Calculated properties

Compound	Functional	Remark	Result
freestanding 2H-phase WSe2 monolayer with one Se atom replaced by F under 4% in-plane biaxial tension	r2SCAN+rVV10	-	most stable charge with Fermi level in mid gap 0.00 e
Ru atom at an interstitial site inside a suspended 2H-WS2 monolayer	hybrid DFT (HSE06)	its charges may be different centres	most stable charge with Fermi level in mid gap 0.00 e; highest stable charge 1 e; lowest stable charge 0.00 e
Pt adatom on freestanding monolayer 1T-HfSe2	rev-vdW-DF2	-	most stable charge with Fermi level in mid gap 0.00 e
O on Te's site beside O on Te's site in the same plane in free-standing monolayer 2H-MoTe2	hybrid DFT (HSE06)	-	most stable charge with Fermi level in mid gap 0.00 e; highest stable charge 0.00 e; lowest stable charge -1 e
substitutional Pb on the Mo site in freestanding 2H-MoS2 monolayer	hybrid DFT (HSE06)	a charge is only barely stable	most stable charge with Fermi level in mid gap 0.00 e; highest stable charge 1 e; lowest stable charge -2 e